DFT results

Crystal & Space group & Method & Remark & Result \\
\hline
Ta2PtSi2 & Immm & PET-OMat-S (machine-learned potential) & - & mean atomic volume 15 Å³/atom \\
PtTi & R-3m & WC & - & N(E) within ~0.2 eV of E_F 1.340 states/eV per atom; mean Fermi velocity ⟨v_F⟩ 3.295 10⁵ m/s \\
NiCu₅Cr₂ & I4/mmm & PET-OMat-S (machine-learned potential) & without LO-TO splitting & maximum zone-center phonon frequency (no LO-TO splitting) 276 cm^-1 \\
Rh₃W & P6₃/mmc & HSE06 & - & computed energy band gap 0.0 eV \\